At the r2SCAN+D4 level, an YCuI4(210) slab (space group P4/nbm) shows an E_surf of 0.1 J/m2.
According to r2SCAN+rVV10, the (120) surface of FeTaSb7(BF4)7F36 (space group Pm) has an E_surf of 0.1 J/m2.
According to DFT-r2SCAN, the (110) surface of TiTa2O6 (space group P42/mnm) has an E_surf of 0.8 J/m2.
According to r2SCAN+rVV10, a LaBN2(0001) slab (space group R-3c) has an E_surf of 1.4 J/m2.
According to DFT-r2SCAN, the (010) surface of RuSbS (space group P21/c) has an E_surf of 1.1 J/m2.
At the DFT-r2SCAN level, a Ba8Ca3HgSe4O24(210) slab (space group Pm-3m) shows an E_surf of 1.0 J/m2.
At the r2SCAN+rVV10 level, a Pb2Sc7N6(0001) slab (space group P-6m2) shows an E_surf of 0.5 J/m2.
At the DFT-r2SCAN level, a NbPt(001) slab (space group Pmmm) shows an E_surf of 1.9 J/m2.
According to r2SCAN+rVV10, a CdSiP2(302) slab (space group P41212) has an E_surf of 0.8 J/m2.
At the r2SCAN+rVV10 level, the (010) surface of NaGaSe2 (space group Pna21) shows an E_surf of 0.5 J/m2.
According to DFT-r2SCAN, a Mg8Ni7RuRh8In8(112) slab (space group I-4m2) (spin polarisation off) has an E_surf of 1.5 J/m2.
According to DFT-r2SCAN, a LaCuAl3(100) slab (space group I4mm) has an E_surf of 1.4 J/m2.
According to r2SCAN+rVV10, a Bi4In2S9(01-12) slab (space group P-3c1) has an E_surf of 0.4 J/m2.
According to DFT-r2SCAN, a Sc13Ru7IrPt6Si(103) slab (space group P1) has an E_surf of 1.9 J/m2.
At the r2SCAN+rVV10 level, an In3SbSe3(11-20) slab (space group P3m1) shows an E_surf of 0.8 J/m2.
At the DFT-r2SCAN level, a VReFeSi(331) slab (space group F-43m) (spin polarisation off) shows an E_surf of 3.2 J/m2.
At the DFT-r2SCAN level, a Rh2HfSn(11-20) slab (space group P63/mmc) shows an E_surf of 1.8 J/m2.
According to DFT-r2SCAN, a MnFe3Co4(211) slab (space group Im-3m) has an E_surf of 2.9 J/m2.
At the DFT-r2SCAN level, a Ni4O7(11-20) slab (space group P3m1) shows an E_surf of 1.5 J/m2.
At the r2SCAN+rVV10 level, a Tl6HgTcP8O16F16(021) slab (space group C2/m) (remark: perhaps lowered by a distortion) shows an E_surf of 0.3 J/m2.
At the DFT-r2SCAN level, a MgIn2Ti(BO3)4(-112) slab (space group P-1) shows an E_surf of 0.9 J/m2.
According to DFT-PBEsol, a Hf2N2Te(0001) slab (space group P-3m1) has an E_surf of 0.8 J/m2.
At the DFT-r2SCAN level, a La2Hf2O7(001) slab (space group P21) shows an E_surf of 0.8 J/m2.
According to DFT-r2SCAN, a SrScZr2N4(0001) slab (space group R-3m) has an E_surf of 1.2 J/m2.
According to DFT-r2SCAN, a Hf12O23(001) slab (space group P1) has an E_surf of 1.4 J/m2.
According to r2SCAN+rVV10, the (10-10) facet of (CS2)(S12) (space group R-3m) has an E_surf of 0.2 J/m2.
According to DFT-r2SCAN, a Mo2Tc2C3(10-10) slab (space group P-6m2) has an E_surf of 3.3 J/m2.
According to DFT-r2SCAN, a CoAlGeO5(100) slab (space group Cc) (spin polarisation off) (remark: may be polar) has an E_surf of 1.9 J/m2.
According to DFT-PBEsol, a LaCdTiNbO7(011) slab (space group Imma) (remark: may be polar) has an E_surf of 1.3 J/m2.
At the r2SCAN+rVV10 level, a Na4Sn3GeP4(11-20) slab (space group P3m1) shows an E_surf of 0.9 J/m2.
At the r2SCAN+rVV10 level, a CuAlBPN4(100) slab (space group I-4) shows an E_surf of 2.7 J/m2.
At the DFT-r2SCAN level, the (100) surface of Mo6Ni16Si7 (space group Fm-3m) (no spin) shows an E_surf of 2.5 J/m2.